HSE06 on r²SCAN geometries run on amorphous Ga-Zn oxide (Ga:Zn = 1:5), Zn atom (bonded to 4 O; 3.23 Å from the defect) at an O vacancy holding one H (charge -1; as H on metal; the missing O was bonded to 1 Ga and 2 Zn; nearest metals Ga at 1.5 Å, Zn at 1.5 Å, Zn at 1.9 Å, Zn at 3.1 Å and Zn at 3.2 Å) (remark: such values missed their lab check; a learned potential made the glass; it may ionize in a larger cell; metals trap two of the electrons, and in HSE06 such forms are almost never as stable as charge +1; the sign means little, as η is near 1) finished: ⁶⁷Zn quadrupole coupling constant (C_Q) = -24.8 MHz
HSE06 on r²SCAN geometries run on In-Ga-Zn oxide (amorphous, 2:1:3 metal atomic ratio), Zn atom (bonded to 4 O; 3.94 Å from the defect) at an O vacancy with one H 2.6 Å away (charge -1; as H on metal; the missing O was bonded to 3 In and 1 Zn; the metals nearest to the vacant site are In at 1.8 Å, Zn at 2.3 Å, In at 2.3 Å, In at 2.6 Å and Zn at 2.8 Å) (remark: such values missed their lab check; a learned potential made the glass; it may ionize in a larger cell; metals trap two of the electrons, and in HSE06 such forms are almost never as stable as charge +1) finished: ⁶⁷Zn quadrupole coupling constant (C_Q) = 24.0 MHz
r²SCAN run on amorphous In-Zn oxide (In:Zn = 1:2), Zn atom (bonded to 5 O; 2.35 Å from the defect) at interstitial H (charge +1; as a hydroxyl; nearest metals Zn at 2.4 Å, Zn at 2.5 Å, Zn at 2.5 Å, In at 2.6 Å and Zn at 2.6 Å) (remark: such values missed their lab check; a learned potential made the glass; the sign means little, as η is near 1) finished: ⁶⁷Zn quadrupole coupling constant (C_Q) = -22.0 MHz, asymmetry parameter η of the electric field gradient tensor = 0.90
LAK on r²SCAN geometries run on amorphous oxide of Ga and Zn in the atomic ratio 1:2, Zn atom (bonded to 3 O; to 4 O without the defect; 1.95 Å from the defect) at an O vacancy (charge 0; the missing O was bonded to 1 Ga and 3 Zn; nearest metals Zn at 1.4 Å, Ga at 1.7 Å, Zn at 1.9 Å, Zn at 2.4 Å and Zn at 3.4 Å) (remark: such values missed their lab check; a learned potential made the glass) finished: ⁶⁷Zn quadrupole coupling constant (C_Q) = 21.3 MHz